{"compound": "Sr3Fe2O5", "space_group": "Immm, #71", "system": "start: r²SCAN+U", "method": "spin-polarised G0W0@r²SCAN+U (with PBEsol+U's spin-orbit coupling added)", "G0W0(r2SCAN+U) quasiparticle gap including SOC [eV]": 1.84, "spin splitting of the conduction band edge (G0W0 on r2SCAN+U with SOC) [eV]": 0.00, "onset of empty d states above the conduction band bottom in r2SCAN+U-based G0W0 with spin-orbit interaction [eV]": 1.75}